Calculated properties

Within r2SCAN ΔSCF on r2SCAN+rVV10 geometries, a Hf atom (in C4H12HfN2; bonded to 2 N, and to 4 O of the surface) of the adsorbed product of the step O-H* + O-Hf(NMe2)3* → (O)2Hf(NMe2)2* + HNMe2 (earlier: Hf(NMe2)4 binds at O-H and loses NMe2 as HNMe2) on hydroxylated monoclinic ZrO2(-111), with 4.5 bridging OH per nm² (coverage 0.75 per nm²) (remark: not checked against measurements; the product may have lower forms; less sure for a transition metal in a compound) is found to have a Hf 4f7/2 CLS (reference: Hf bonded to 4 N in gas-phase TDMAHf) of -0.26 eV, a ΔEIS(Hf 4f7/2) relative to Hf bonded to 4 N in gaseous Hf(NMe2)4 of 0.65 eV and a ΔEFS, final-state Hf 4f7/2 shift relative to Hf with 4 N neighbors in free Hf[N(CH3)2]4 of -0.91 eV.
The reaction AsH2* → AsH* + H* (decomposition of an adsorbed fragment; the group's H moves to a surface As atom that is three or more bonds from its site) at two bonded surface atoms (In-AsH2 and As-H) on InAs (110) surface, otherwise clean (1.57 nm² cell) was studied in r2SCAN+rVV10 (remark: the surface rearranged as it relaxed), where its ZPE correction to Ea equals -0.06 eV.
The band of the scissor of CH2 bonded to N and Ru (mixed with the umbrella of CH3 bonded to N; one mode per cell) at the reacting site after the step NMe2* → MeN=CH2* + H* (earlier: NMe2 is adsorbed alone) on bare Ru(0001) (1.0 nm² cell) was studied in PBEsol (remark: such values missed their lab check in r2SCAN+rVV10; the product may have lower forms), where its harmonic frequency equals 1375 cm-1.
gaseous Rh(acac)2 (name: bis(acetylacetonato)rhodium) was studied in G0W0@ωB97X-D3(BJ)//ωB97X-D3(BJ) (remark: not checked against measurements), where its ionization energy of occupied level 13, counted from the highest, degenerate levels grouped equals 12.2 eV, its ionization energy of occupied level 14, counted from the highest, degenerate levels grouped equals 12.7 eV, its ionization energy of occupied level 15, counted from the highest, degenerate levels grouped equals 13.1 eV, its ionization energy of occupied level 16, counted from the highest, degenerate levels grouped equals 13.4 eV, its ionization energy of occupied level 17, counted from the highest, degenerate levels grouped equals 13.6 eV and its ionization energy of occupied level 18, counted from the highest, degenerate levels grouped equals 14.2 eV.
Within r2SCAN, polar orthorhombic (Pca21) HfO2 with La on 6.25% of the cation sites and compensating vacancies on 1.56% of the O sites (clamped to the polar phase's (001) plane at -1% biaxial strain, in its own lowest orientation, one quasi-random Hf30La2O63 cell) (remark: not checked against measurements) is found to have a relative energy (polar Pca2_1 film = 0) of 0.0 meV per formula unit.
Within r2SCAN, an In atom (bonded to 4 O and 1 H; to 5 O without the defect; 1.92 Å from the defect) at interstitial H (charge -1; as H on metal; nearest metals Ga at 1.7 Å, In at 1.9 Å, In at 2.3 Å, Zn at 3.2 Å and Ga at 3.5 Å) in amorphous In-Ga-Zn oxide (In:Ga:Zn = 3:1:2) (remark: such values missed their lab check, which had only other elements; a learned potential made the glass; usually not the lowest form at this charge) is found to have a ¹¹⁵In C_Q of 170 MHz and an asymmetry parameter of the nuclear quadrupole interaction of 0.63.
Within HSE06 on r2SCAN geometries, a Ga atom (bonded to 5 O; to 4 O without the defect; 3.71 Å from the defect) at an O vacancy with one H 4.1 Å away (charge +1; as H on metal; the missing O was bonded to 2 Ga and 1 Zn; the metals nearest to the vacant site are Zn at 2.0 Å, Ga at 2.5 Å, Ga at 3.3 Å, In at 3.6 Å and In at 3.7 Å) in low-density a-InGaZnO4 (ρ = 4.75 g/cm³) (remark: such values missed their lab check; a learned potential made the glass; includes a lasting rearrangement of the glass; the sign means little, as η is near 1) is found to have a ⁷¹Ga quadrupole coupling constant (C_Q) of -21.6 MHz.
The reaction 1/2 I2(g) → I(surface) on I-adsorbed Ge(100) (θ = 12.5 I/nm², clean starting surface: p(2×2), buckled dimers) (1.28 nm² cell) was studied in HSE06//r2SCAN+rVV10 (remark: r2SCAN+rVV10 missed its lab check on metals; a lower structure may exist; a rebuilt layer, which a real surface needn't reach), where its coverage-averaged reaction energy, 0 → this coverage equals -0.73 eV and its mean differential reaction energy over the coverage step from 9.4 per nm² to this coverage equals -0.28 eV.
Within PBEsol on HSE06 geometries, the hafnium–vacancy complex (Hf_Y–V_Y) in cubic Y2O3 (Ia-3, no. 206) (charge -1, spin 1/2, on the Y site with 6 O at a mean 2.28 Å and the Y site with 6 O at a mean 2.28 Å, about C1 symmetry, nucleus: O with 3 Y at 2.28 to 2.40 Å, with the most spin) (remark: this charge is never the stable one) is found to have a ¹⁷O hyperfine coupling (Axx + Ayy + Azz)/3 of -19.8 MHz, an A_dip(¹⁷O) (A∥ = A_iso + 2A_dip) of -87.0 MHz, a quadrupolar coupling constant χ of oxygen-17 of -10.5 MHz and a Voronoi spin population of the atom of 0.617 electrons.
the reaction Si2Cl6* → 2 SiCl3* on Ni/Si-terminated NiSi(111) precovered with 7.8 Ni per nm² (1.16 nm² cell) was studied in rev-vdW-DF2 (remark: this method missed its lab check on clean surfaces' barriers; the path may rise further; only an estimate, as no saddle converged; the top lies below the separated reactants or products), where its apparent activation energy relative to the gas-phase reactant equals -1.19 eV.
O at the Σ13 (510)[001] symmetric tilt grain boundary in bcc W (one solute atom per 0.77 nm²) was studied in r2SCAN (remark: only its sign was checked against measurements; the fracture surfaces are metastable), where its change in Griffith work of interfacial separation per solute atom (Rice-Wang, negative if embrittling), solute at the energetically preferred site on either fracture surface equals -2.13 eV and its work of separation with solute minus that without, per area (solute at the most stable site of either fracture surface) equals -0.44 J/m^2.
Within HSE06 on r2SCAN geometries, Si on P's site at the P core of the 30° Shockley partial in GaP (F-43m) (Burgers vector 1/6⟨112⟩, line along ⟨110⟩, glide plane (111), core structure: glide set, with its core atoms paired along the line, one defect per 15.4 Å of line) (remark: the same calculation in r2SCAN missed its lab check in Si; includes the potential of a charged line, which depends on the cell) is found to have a defect–dislocation binding energy for q = -1, positive for attraction of 0.86 eV.
Within LC-ωPBE-D3(BJ)/SMD//B3LYP-D4, the scission of the Si-N bond of SiF3-N(SiH3)2 (a Si3N4 model cluster) by OH⁻ in aqueous solution (no further explicit waters, etchant at 1 mol/L, associative path) (remark: this method missed its lab check; with so few waters the barrier may be far off; ωB97M-V's Si-N barriers are far below those from measured etch rates) is found to have an overall free-energy barrier ΔG‡ (25 °C, largest climb from the reactants or any earlier minimum) of 106.7 kJ/mol and a base-10 logarithm of the per-bond Eyring rate in s⁻¹ at 25 °C and an etchant concentration of 1 mol L⁻¹ of -5.9.
Within DD-PBE0 on HSE06 geometries, platinum incorporated on the hafnium sublattice (Pt_Hf) in hafnium zirconium oxide (HfZrO4) (Pc, no. 7) (polar orthorhombic phase, Hf and Zr in alternate (001) planes, charge -1, spin 1/2, about C1 symmetry, nucleus: Hf with 7 O at 2.06 to 2.25 Å, 3.57 Å from the atom with the most spin) is found to have a Voronoi spin population of the atom of 0.000 electrons.
An O atom (bonded to 2 Ga and 1 Zn; 3.79 Å from the defect) at an O vacancy (charge +2; the missing O was bonded to 2 Ga and 1 Zn; nearest metals Ga at 1.9 Å, Zn at 2.6 Å, Ga at 2.6 Å, Ga at 3.3 Å and Zn at 3.4 Å) in amorphous InGaZnO_x (In/Ga/Zn molar ratio 1/3/2) was studied in r2SCAN (remark: such values missed their lab check; a learned potential made the glass), where its ¹⁷O quadrupole coupling constant (C_Q) equals 5.87 MHz and its asymmetry parameter of the nuclear quadrupole interaction equals 0.52.
Strontium incorporated on the gallium sublattice (Sr_Ga) in wurtzite GaN (P6_3mc, no. 186) (charge 0, spin 1/2, about Cs symmetry, nucleus: Ga with 4 N at 1.92 to 1.96 Å, 1.96 Å from the atom with the most spin, mean of 2 alike) was studied in r2SCAN on HSE06 geometries, where its ⁶⁹Ga nuclear quadrupole coupling eQV_zz/h equals 19.3 MHz and its Voronoi spin population of the atom equals -0.008 electrons.